hexagonal Pt₂Si by DFT-LDA -> density of states within about 0.2 eV of the Fermi level 0.198 states/eV per atom
SnZrSe₄, two-dimensional crystal by DFT-LDA -> density of states within about 0.2 eV of the Fermi level 0.227 states/eV per atom
PdCo₅ (space group R32, no. 155), uniaxially strained by -1% along [11̄00] by DFT (PBEsol) -> density of states within about 0.2 eV of the Fermi level 0.883 states/eV per atom, spin polarisation near the Fermi level -67.34 %, largest spin moment on one atom 1.699 μB, energy relative to the unstrained cell 0.956 meV/atom, uniaxial stress, positive in tension -2.771 GPa
rocksalt CdTe (space group Fm3̄m, no. 225), uniaxially strained by -2.25% along [110] by revTPSS -> density of states within about 0.2 eV of the Fermi level 0.382 states/eV per atom, mean Fermi velocity 5.367 10⁵ m/s
Ga₂PdLi (space group Fm3̄m, no. 225) by DFT (PBEsol) -> density of states within about 0.2 eV of the Fermi level 0.222 states/eV per atom, mean Fermi velocity 10.74 10⁵ m/s, Drude plasma energy (mean over directions) 7.145 eV, resistivity times mean free path, ρλ (mean over directions) 11.16 10⁻¹⁶ Ω m²
delta-NbN, at 10 GPa by DFT-LDA -> density of states within about 0.2 eV of the Fermi level 0.462 states/eV per atom, mean Fermi velocity 8.730 10⁵ m/s
Ni₂GeSi (space group P2₁/m, no. 11), uniaxially strained by +2.4% along [100] by DFT-LDA -> density of states within about 0.2 eV of the Fermi level 0.301 states/eV per atom
fluorite-type PtGa2 (space group Fm-3m), +1.6% biaxial strain in the (001) plane by DFT-LDA -> density of states within about 0.2 eV of the Fermi level 0.383 states/eV per atom, mean Fermi velocity 10.45 10⁵ m/s, energy relative to the unstrained cell 2.245 meV/atom, mean in-plane stress, positive in tension 1.543 GPa
MgScLuGe2 (space group Cmmm), on the lattice of MgCeLuGe2 by r2SCAN meta-GGA -> density of states within about 0.2 eV of the Fermi level 0.273 states/eV per atom
PtCoFe₆ (space group P4/mmm, no. 123), uniaxially strained by -3.6% along [110] by DFT (PBEsol) -> density of states within about 0.2 eV of the Fermi level 0.649 states/eV per atom, spin polarisation near the Fermi level -43.64 %, largest spin moment on one atom 2.764 μB
VCuKN₂ (space group P4̄m2, no. 115) by DFT-LDA -> density of states within about 0.2 eV of the Fermi level 0.483 states/eV per atom, largest spin moment on one atom 0.064 μB, spin polarisation near the Fermi level -3.05 %
RuIr₂CoSi₄ (space group Pm, no. 6), at 12 GPa by DFT (PBE) -> density of states within about 0.2 eV of the Fermi level 0.264 states/eV per atom, spin polarisation near the Fermi level -30.00 %, largest spin moment on one atom 0.323 μB